ordered Sc0.5Al0.5N (P-4m2) by r²SCAN => formation energy referenced to the F-43m phases of AlN and ScN 115.1 meV per atom